DFT results

| crystal | system | functional | remark | result |
|---|---|---|---|---|
| amorphous oxide with a metal composition of In:Ga:Zn = 1:2:1 | O atom (bonded to 1 In, 2 Ga and 1 Zn at 1.94 to 2.10 Å) (the lower in coupling of 2 such), defect-free quenched configuration #8 | LAK on r2SCAN geometries | such values missed their lab check; a learned potential made the glass | oxygen-17 quadrupolar coupling C_Q -2.27 MHz |
| amorphous oxide with a metal composition of In:Ga:Zn = 1:3:6 | O atom (bonded to 1 Ga and 3 Zn; 3.03 Å from the defect) at interstitial H (charge -1; as H on metal; nearest metals Zn at 1.6 Å, In at 2.2 Å, Zn at 2.6 Å, Ga at 2.7 Å and Ga at 3.1 Å) | r²SCAN | such values missed their lab check; a learned potential made the glass; usually not the lowest form at this charge; includes a lasting rearrangement of the glass | oxygen-17 quadrupolar coupling C_Q 2.67 MHz; electric-field-gradient (EFG) asymmetry η 0.32 |